Calculated properties

bare (-111) surface of monoclinic HfO2, surface Hf atom (bonded to 6 O, and to C of the adsorbate; 0.9 Å below the adsorbate-free surface's top heavy atom) beside intact adsorbed AlMe2(OiPr), 0.76 nm⁻² coverage; HSE06 ΔSCF on r2SCAN+rVV10 geometries (remark: its lab check passed, but had no case like this; its calibration, in a metal, may not carry over; less sure for a transition metal in a compound); Hf 4f7/2 binding energy (referenced to the vacuum level of the adsorbate-free surface, calibrated to one measured line) 21.76 eV